- β-N4Si3 in P6_3/m, hexagonal, Pt_Si defect: r2SCAN with HSE06 band edges (remark: a charge may not be stable) ZPL energy for hole capture by the -2 charge state 3.40 eV, relaxation energy for hole capture in charge state -2 0.96 eV, ⟨ħω⟩ (h⁺ capture, initial q = -2) 67 meV, Huang–Rhys factor (lower bound) for hole capture in the -2 charge state 14.4, ΔEb (classical, nonradiative hole capture, q = -2) 1.55 eV, emission FWHM at room temperature for hole capture in charge state -2 0.64 eV
- (0001)-oriented α-Al2O3 with a hydroxylated surface (15.3 bridging OH sites/nm²), band of the Si-O stretch of O bonded to two Al and Si (mixed with the skeletal bend at Si bonded to three C and O; one mode per cell) at the reacting site after the step O-H* + SiMe3Cl → O-SiMe3* + HCl, computational cell 1.4 nm² in area: PBEsol (remark: not checked against measurements; the product may have lower forms) infrared intensity per cell for polarization perpendicular to the surface 160 km/mol
- F on O's site in amorphous In-Zn oxide (In:Zn = 1:3), at an O site originally bonded to Zn at 2.02 Å, In at 2.11 Å, In at 2.11 Å, In at 2.45 Å, Fermi level at the conduction band minimum, against ½F2 and ½O2: HSE06 (remark: a learned potential made the glass; not checked against measurements; one site in one model) charged-state formation energy (q = +1) -1.33 eV
- Mo(CH2CHCHCH2)(CH2CHCHCH)* fragmentation step giving Mo(CH2CHCHCH2)* + CH2CHCHCH* on an Mo(110) slab: harmonic transition-state theory on RPBE//rev-vdW-DF2 log10 k_fwd (s⁻¹) at 200 °C 3.1, log10 k_fwd (s⁻¹) at 300 °C 4.7, log10 k_fwd (s⁻¹) at 400 °C 5.8, log₁₀(k_−1/s⁻¹), reverse step, per site with θ = 1 for each reacting adsorbate, T = 300 °C 3.6
- reduced-density amorphous InGaZnO4 (ρ = 5.53 g cm⁻³), Zn atom (bonded to 4 O; 2.80 Å from the defect) at an O vacancy (charge 0; the missing O was bonded to 1 In, 1 Ga and 1 Zn; nearest metals Zn at 1.4 Å, Ga at 1.7 Å, In at 1.9 Å, Zn at 2.8 Å and Zn at 3.4 Å): HSE06 on r2SCAN geometries (remark: such values missed their lab check; a learned potential made the glass) C_Q(⁶⁷Zn) -25.9 MHz
- gaseous Ga(NH2): PBE0-D3(BJ) molecular dipole moment 0.69 D, highest occupied molecular orbital (HOMO) energy -6.70 eV, calculated HOMO–LUMO gap 5.47 eV, ZPE correction to the electronic energy 60.6 kJ/mol, standard molar entropy S°_m(298 K) 252 J/(mol K), strongest infrared absorption peak, harmonic wavenumber 310 1/cm
- adatom of H on the S face on free-standing monolayer MoSSe (Janus 2H): rev-vdW-DF2 (remark: such values missed their lab check) charge-state transition level (0/+) referenced to the VBM 1.08 eV, charge-state transition level (0/+) under the CBM 0.53 eV, charge-state transition energy E(+1/0) on the absolute vacuum scale -4.78 eV, charge-state transition level (-/0) referenced to the VBM 1.61 eV, charge-state transition level (-/0) under the CBM 0.00 eV, charge-state transition energy E(0/-1) on the absolute vacuum scale -4.25 eV
- O vacancy with added NH near the a-Al2O3/a-InGaZnO4 interface, in the amorphous InGaZnO4, 6.4 Å away from interface 1: r2SCAN (remark: one site in one model; a metastable level in HSE06; the glass itself may hold the carrier; the passivant doesn't stay bonded at the defect; includes a wider rearrangement of the stack; the same calculation in HSE06 missed its lab check) defect level (+4/+3) above EV of a-InGaZnO4 1.08 eV, defect level (+3/+2) above EV of a-InGaZnO4 0.97 eV
- 4H-CSi, Ni_C defect, 1×10²⁰ cm⁻³ neutral defects on carbon k sites in 4H, averaged over crystal directions: r2SCAN + T-matrix and Boltzmann transport (remark: this method missed its lab check) lattice contribution to the thermal conductivity at 200 K 179 W/mK, lattice contribution to the thermal conductivity at 400 K 95.4 W/mK, lattice contribution to the thermal conductivity at 600 K 69.8 W/mK
- hydroxylated (-111) surface of monoclinic HfO2 with 2.3 terminal and 2.3 bridging OH groups per nm², O atom (in C5MoO5; bonded to C; O-C 1.14 Å; one of 2 alike) of the adsorbed product of the step Mo(CO)6 → Mo(CO)5* + CO, at a coverage of 0.76/nm²: PBEsol ΔSCF on r2SCAN+rVV10 geometries (remark: not checked against measurements; the product may have lower forms) core-level O 1s binding-energy shift (relative to O bonded to C in gaseous hexacarbonylmolybdenum) -1.21 eV
- slab model of the orthorhombic Pca21 ZrO2 (001) surface (free-standing, 3 cation layers), spontaneous polarization along c, positive termination takes up 1 OH⁻ and negative termination 1 H⁺, both per 27 Å²: r2SCAN+rVV10 (remark: not checked against measurements) avg. O bond length (O CN = 2, negative polar face) 2.01 angstrom, mean Bader charge on O atoms coordinated to 2 cations on the negatively poled surface -1.24 e, avg. O bond length (O CN = 3, negative polar face) 2.17 angstrom, mean Bader charge on O atoms coordinated to 3 cations on the negatively poled surface -1.35 e, avg. O bond length (O CN = 4, negative polar face) 2.16 angstrom, mean Bader charge on O atoms coordinated to 4 cations on the negatively poled surface -1.33 e
- gas-phase electron-impact dissociative ionization e + FeH(CO)3 → FeH(CO)2⁺ + CO + 2e: ωB97M-V//ωB97X-D3(BJ) (remark: not checked against measurements; far from the other functionals; a ground state's spin is unsure; a structure keeps a stray imaginary mode) thermochemical reaction threshold ΔE(0 K) 8.63 eV
- cubic Al2Pt in Fm-3m, cubic, Al–vacancy pair on the Pt sublattice: PBEsol + transition-state theory with r2SCAN vibrations (remark: the same calculation in r2SCAN missed its lab check on diffusion in compounds; a lower path may exist) base-10 logarithm of the defect diffusivity in cm²/s at 300 °C -21.5
- diamond (C), Ga_C defect, N↑ − N↓ equivalent to 1 μB at q = 0 and 0 μB at q = -1: HISS (remark: such barriers missed their lab check, and real ones can be far lower) nonradiative hole capture barrier in the Marcus approximation, charge state -1 before capture 0.73 eV
- an O vacancy near the interface of amorphous Al2O3 on amorphous In3GaZn2O8, 2.6 Å into the amorphous In3GaZn2O8 from interface 1, total charge 0, reaction: the O vacancy + H2 → 2 H on its cations: HSE06 (remark: one path at one site in one model; the reactants have a lower arrangement; not checked against measurements) initial-state energy relative to the isolated neutral site and gas-phase H2 1.30 eV
- a-InGaZnO (In:Ga:Zn = 3:1:2), Zn atom (neighbours O at 1.90, 1.91 and 2.04 Å; H at 1.68 Å; nearest metal Zn at 2.92 Å; 1.68 Å from the defect) at an O vacancy holding one H (charge -1; as H on metal; the missing O was bonded to 3 In and 1 Zn; nearest metals Zn at 1.7 Å, In at 2.1 Å, In at 2.4 Å, In at 2.5 Å and In at 3.5 Å): HSE06 ΔSCF on r2SCAN geometries (remark: not checked against measurements; a learned potential made the glass; it may ionize in a larger cell; metals trap two of the electrons, and in HSE06 such forms are almost never as stable as charge +1; without the cell's charged background, about 0.2 eV higher per unit of positive charge) zinc 2p core-level binding energy minus its mean value in the film without defects 0.21 eV
- a-InGaZnO (In:Ga:Zn = 1:3:2), Ga atom (bonded to 4 O at 1.80 to 1.89 Å) (the highest in coupling of 4 such), pristine structure from quench run 4: r2SCAN with semicore states (remark: such values missed their lab check; a learned potential made the glass) ⁷¹Ga C_Q -13.7 MHz
- amorphous form of Ga2O3, O atom (neighbours Ga at 1.86 Å (which has 5 O), Ga at 1.88 Å (4 O), Ga at 1.90 Å (5 O)), quench 4, defect-free, rearranged to lower energy, 1 eV broadening, energies calibrated to expt. ZnO peak: r2SCAN with half a core hole (remark: not checked against measurements; a learned potential made the glass) O K-edge σ_abs at peak 1 of 5 0.70 Mb, absolute height of the 2nd of 5 peaks in the oxygen K-edge absorption spectrum 1.51 Mb, O K-edge XANES peak cross-section (peak 3 of 5) 1.14 Mb, photoabsorption cross-section σ at O K-edge peak 4 of 5 0.77 Mb, photoabsorption cross-section σ at O K-edge peak 5 of 5 0.45 Mb
- Si(001)-(2×1):H surface, band of the wag of GeH2 bonded to two Si (mixed with the twist of GeH2 bonded to two Si; one mode per cell) at the reacting site before the step H* + H* → H2(g) (with one atom from each of two neighbouring top atoms that aren't dimerised (SiH-H and GeH-H); each site atom also has an outer H), computational cell 2.4 nm² in area: rev-vdW-DF2 (remark: not checked against measurements) infrared intensity per cell for polarization perpendicular to the surface 0.0 km/mol
- 2H-MoS2, H_i defect, 2H polytype, at the measured lattice, charge 0, Cs symmetry, atom: the defect's H, with 1 S as neighbours: r2SCAN highest single-atom vibrational wavenumber with all other atoms frozen 2062 1/cm, middle principal Einstein frequency of the atom with the rest of the lattice held fixed 615 1/cm, Einstein-oscillator wavenumber ν̃_E for one atom vibrating along its axis of smallest force constant in an otherwise rigid lattice 521 1/cm
- an isolated pair of neutral Mn and Sb atoms, lowest electronic state found, relative to the separate atoms: scalar-relativistic CCSD(T) (remark: not checked against measurements) interatomic potential at 2.4 Å -0.303 eV
- α-cristobalite SiO2(101) slab bearing 4.9 single silanols (≡Si-OH) per square nanometer of surface, gain peak (mostly the C-C stretch of CH bonded to two C) in the infrared difference spectrum (after less before, reacting groups only, field normal to the surface, 20 cm-1 line width) of the step O-H* + SiPh(OMe)3 → O-SiPh(OMe)2* + MeOH, computational cell 1.6 nm² in area: r2SCAN+rVV10 (remark: such values missed their lab check in r2SCAN+rVV10; the product may have lower forms) wave number (harmonic) 1629 1/cm
- the aqueous cleavage of the Ge-O bond of Ge(OH)F2-OGe(OH)3 (a cluster model of GeO2) by water, 3 further explicit waters, in pure water, associative path: LC-ωPBE-D3(BJ)/SMD//B3LYP-D4 (remark: this method missed its lab check) ΔG(separated reactants → reactant complex) at 25 °C 7.7 kJ/mol, G(TS1) − G(separated reactants) for Ge–O formation at 25 °C 14.7 kJ/mol, ΔG of the first intermediate (adduct) vs. separated reactants at 25 °C -3.9 kJ/mol, Gibbs free energy of TS2 (Ge–O bond formation) relative to the separated reactants at 25 °C 1.3 kJ/mol, ΔG of the second intermediate vs. separated reactants (adduct, 25 °C) -8.6 kJ/mol, ΔG(separated reactants → adduct IM3) at 25 °C 11.0 kJ/mol
- the reaction Sc(Me-amd)3(g) → Sc(s) + 3 C2H4(g) + 6 HCN(g) + 9/2 H2(g), Me-amd: N,N'-dimethylacetamidinate: ωB97M-V with measured sublimation enthalpies (remark: this method missed its lab check) enthalpy of reaction at 298 K 14.14 eV